Computed values

compound & space group & system & theory & remark & result \\
\hline
Hf0.5Zr0.5O2 in the tetragonal P42/nmc structure with Sr replacing 6.25% of the cations, charge-balanced by vacancies on 3.12% of the O sites & - & lattice-matched to the polar phase's (001) plane under +2% biaxial strain, own minimum-energy orientation, cation disorder from a single Hf15Zr15Sr2O62 SQS & r2SCAN & not checked against measurements; the tetragonal cell is distorted, and is tetragonal only on average & shortest edge of the pseudocubic cell 5.069 Å; middle edge of the pseudocubic cell 5.159 Å; longest edge of the pseudocubic cell 5.396 Å \\
diamond-cubic Ge & Fd-3m & vacancy of Ge next to a vacancy of Ge, net spin 1 μB at charge -1 and 2 μB at charge -2 & HSE06 & the spin is unsure; a lower electronic state was found; less sure for a partly filled level; depends on the cell's size; such values missed their lab check & emission width at 0 K (electron capture at charge -1) 0.04 eV; emission width at 0 K (hole capture at charge -2) 0.03 eV \\
wurtzite ZnO with yttrium substituted on 8.33% of cation sites and a compensating cation-vacancy concentration of 4.17% of cation sites & - & fully relaxed, one Zn42Y4O48 SQS, uniform switching through the layered hexagonal (P6_3/mmc) structure & HSE06 on r2SCAN+rVV10 geometries & not checked against measurements & switching barrier 122.6 meV per formula unit \\
Ta2C & P-3m1 & Nb diffusing by the vacancy mechanism, substitutional on the Ta site, paired with a Ta vacancy, chemical potentials limited by the elemental phases or spontaneous vacancy formation, competing compounds neglected & optB86b-vdW on r2SCAN geometries & the same calculation in r2SCAN missed its lab check; diffusion in real samples may be far faster & activation energy of diffusion with equilibrium vacancies (Ta-rich) 8.46 eV; activation energy of diffusion with equilibrium vacancies (C-rich) 7.46 eV \\
O vacancy near the a-HfO2/monolayer-MoS2 interface & - & in a-HfO2, 5.0 Å from interface 2, site bonded to 3 Hf, E_F at the monolayer MoS2 VBM, referenced to molecular O2 & HSE06+D3(BJ) & one site in one model; not checked against measurements & formation energy (charge +1) 4.05 eV; formation energy (charge 0) 6.84 eV \\
NH2/NH-terminated β-Si3N4(10-10) (4.5 NH2/nm², 4.5 NH/nm²) & - & etch step (*N)Si(OH)3 + H2O(g) → *NH + Si(OH)4(g) (H2O breaking the last Si-N back bond; once the site has reacted with 2 H2O; the site also has a dative bond to *NH2), simulation box with 1.32 nm² in-plane area & transition-state theory on HSE06-D3(BJ)//r2SCAN+rVV10 & r2SCAN+rVV10 missed its lab check on barriers; a barrierless path may exist; a higher saddle may lie on the way; a lower path may exist & log10 of the rate of crossing the barrier in s⁻¹ (from the gas at 1 Torr, per free site, 250 °C) -3.3; log10 of the rate of crossing the barrier in s⁻¹ (from the gas at 1 Torr, per free site, 600 °C) -1.1; log10 of the rate constant of crossing the barrier in s⁻¹ (from the adsorbed state, 25 °C) -7.8; log10 of the rate constant of crossing the barrier in s⁻¹ (from the adsorbed state, 250 °C) 0.8; log10 of the rate constant of crossing the barrier in s⁻¹ (from the adsorbed state, 600 °C) 5.4 \\
Mg-doped polar orthorhombic (Pca2_1) ZrO2 with Mg on 3.12% of cation sites, compensating vacancies on 1.56% and uncompensated vacancies on 1.56% of the O sites & - & zero stress, one Zr31MgO62 SQS supercell, coherent switching, oxygen moving across the cation planes, Pbcm pathway & r2SCAN & not checked against measurements & switching barrier 134.1 meV per formula unit; energy of the reversed state relative to the start, with the dopants left in place 9.1 meV per formula unit; spontaneous polarization (half the charge switched along c) 66.9 μC/cm² \\
amorphous InGaZnO4 surface carrying 6.9 × 10¹⁴ OH/cm² & - & band of the wag of SiH2 bonded to two O (mixed with the Si-O stretch of OH bonded to Si; one mode per cell) at the reacting site after the step O-SiH3* + H2O → O-SiH2(OH)* + H2 (earlier: SiH3(NiPr2) binds at O-H and loses NiPr2 as HNiPr2), computational cell 1.2 nm² in area & rev-vdW-DF2 & such values missed their lab check in r2SCAN+rVV10; one small patch, and a learned potential made the glass; the product may have lower forms & harmonic wavenumber 906 cm-1 \\
B4 ZnO & - & native O interstitial (O(i)), total magnetization (μB): 1 for q = +1, 0 for q = 0 & HISS & such values missed their lab check & emission width at 0 K (electron capture at charge +1) 0.58 eV \\
amorphous In-Ga-Zn-O (In:Ga:Zn = 2:1:2) & - & O atom (neighbours Ga at 1.90 Å (which has 4 O), Zn at 1.96 Å (4 O), Zn at 2.02 Å (4 O), In at 2.42 Å (5 O)), non-defective cell, melt-quench realization 7, spectrum broadened by 1 eV, photon energies calibrated using the experimental ZnO peak & LAK with a full core hole on r2SCAN geometries & not checked against measurements; a learned potential made the glass & peak cross-section of the O K-edge absorption (1st of 4 peaks) 0.98 Mb; peak cross-section of the O K-edge absorption (2nd of 4 peaks) 0.99 Mb; peak cross-section of the O K-edge absorption (3rd of 4 peaks) 0.37 Mb; peak cross-section of the O K-edge absorption (4th of 4 peaks) 0.44 Mb \\
GaMe3 adsorbed on Si(100)-(2×1), with one Br on each dimer atom & - & coverage 0.85 per nm², intact & r2SCAN+rVV10 & at best metastable, as a reacted form is lower in r2SCAN+rVV10 & deformation energy of the surface 0.00 eV; deformation energy of the adsorbate 0.01 eV; interaction energy of the deformed adsorbate and surface -0.44 eV; nonlocal dispersion term of the adsorption energy -0.26 eV \\
aniline adsorbed on a free monolayer of MoSe2 & - & molecular adsorption, coverage 0.66 nm⁻² & r2SCAN+rVV10 & not checked against measurements & adsorption energy (negative if bound) -0.63 eV \\